Simulation summary

Q: What does HSE06 hybrid DFT give for VTiO4 (010) (space group Imm2) (film 9.4 angstroms in thickness)?
A: The computed E_g is 1.41 eV.

Task: estimate the PBEsol+DMFT result for PdCoFeMn (110) (space group P4mm) (film 5.8 angstroms in thickness).
Answer: computed E_g 0.00 eV